* HfZrV4 (F-43m), neutral V vacancy, 24-atom cell: AM05 DOS within ~0.4 eV of E_F 1.756 states/eV per atom
* In5As2Sb3 (C2/m): optPBE-vdW DOS within ~0.4 eV of E_F 0.500 states/eV per atom
* Mg3NiIn3Ge2(10-10) slab (P-62m), film 12.5 angstroms in thickness: LDA WF 4.11 eV
* SnWMoS6, 2D form: r²SCAN E_vac − E_CBM 5.48 eV
* Y5Au4Al (P4/mmm): GAM (remark: doubtful: it includes the strain energy of another functional's geometry) ΔH_f -0.47 eV atom⁻¹
* ThFe2Si2 (I4/mmm): GGA-PBEsol DOS within ~0.2 eV of E_F 0.637 states/eV per atom
* Sr2CaGa2P4 (P1): HSE mixing energy relative to Sr3Ga2P4 and Ca3Ga2P4 in the C2/c structure 0.319 meV per atom
* ZrSnS2Te2 (P-3m1), neutral S on the Sn site, 24 atoms/cell: r²SCAN+D3(BJ) DOS within ~0.4 eV of E_F 0.352 states/eV per atom
* Ti2Ir2CoCuAl2 (P-4m2), neutral Cu on the Ir site (site 2 of 2), 32 atoms/cell: PBEsol+DMFT largest long-lived d-shell local moment in the paramagnetic state 0.838 μB, largest instantaneous d-shell magnetic moment 1.577 μB
* Ba4Sn3O10 (I4/mmm), In substitutional on Sn (site 1 of 2), 1 out of 6: HSE (remark: doubtful: a hybrid seldom loses a moment, so this one has probably kept a false state from its start) theoretical widest gap in the density of states around E_F 3.151 eV, theoretical E_LUMO − E_HOMO 0.000 eV, total magnetization of the cell 0.000 μB, largest on-site spin moment 0.126 μB
* BaPd3Ga4 (P4/mmm): PET-MAD-S 1.6 (machine-learned potential) elastic stiffness coefficient c44 26.36 GPa, ν_VRH 0.379
* TaWSi (Pnma), neutral Si vacancy, 24-atom cell, from the pure elements: r²SCAN+SOC (remark: doubtful: it includes the strain energy of another functional's geometry) formation energy E_f 2.41 eV
* Ir4CuAl5 (P4/mmm), (101) surface, 8.8 Å film: HLE17 WF 4.77 eV
* Y2GaTe(001) slab (Cmcm), film 10.3 angstroms in thickness: HISS WF 3.00 eV
* BaSb2AlGaO7 (R3): SevenNet-0 (machine-learned potential) isotropic aggregate V_S 2.004 km/s, Debye temperature (elastic) 254.8 K
* La5NS4 (R-3m): PET-OMat-S (machine-learned potential) average volume per atom 23.9 A^3/atom